According to r²SCAN, Cd2OS (Pna21) has an electronic permittivity by r2SCAN of 5.73.
At the r2SCAN+rVV10 level, Ca2CuO2Br2 (I4/mmm) shows an energy of formation of -2.2 eV per atom.
At the r²SCAN level, SnNb<sub>3</sub>H (Ama2) shows a density of 8.57 g/cm³, an energy above competing phases of -30 meV/atom, a cohesive energy of 5.27 eV/atom and a states at Fermi level of 0.28 per eV per atom.
At the r2SCAN+rVV10 level, CuNiCoS4 (Imma, orthorhombic) (remark: with most of the surface rearranged) shows an elongation of the equilibrium shape of 1.03, a flatness of the equilibrium shape of 1.028, a share of the equilibrium shape on its main form of face of 27 %, a mean surface energy of the equilibrium shape of 1.09 J/m², a formation energy of a 5 nm particle of -0.382 eV per atom and a sphericity of the equilibrium shape of 0.96.
According to r²SCAN, the (10-10) surface of Pt<sub>2</sub>B (P6<sub>3</sub>/mmc) has a surface energy of 1.2 J/m².
At the r²SCAN level, the (10-14) surface of La<sub>2</sub>O (R-3m) shows a surface energy of 0.6 J/m².
At the r²SCAN level, Au<sub>3</sub>Ca<sub>5</sub> (I4/mcm) shows a shear modulus of 16 GPa and a Young's modulus of 42 GPa.
At the r²SCAN level, NdPt3B (P4mm) shows an energy of formation of -1.0 eV per atom.
At the GGA-PBEsol level, the (100) surface of antiperovskite TlCa<sub>3</sub>N shows a surface energy of 0.7 J/m².
According to HSE, SnZnMgO<sub>4</sub> (P4<sub>3</sub>22) has a theoretical least direct gap of 4.18 eV and a theoretical band gap with spin-orbit coupling of 4.00 eV.
At the r²SCAN level, the (001) surface of BiHf<sub>2</sub> (C2/m) (remark: on (001), next to Hf) shows a barrier to splitting adsorbed NH3 in r2SCAN of 0.99 eV, an energy of NH3's fragments side by side in r2SCAN of -1.54 eV and a transition-state energy for splitting NH3 in r2SCAN of -0.122 eV.
At the r²SCAN level, SrHf15Ti16Al16 (P-3m1) shows a volume of 18 Å³ per atom.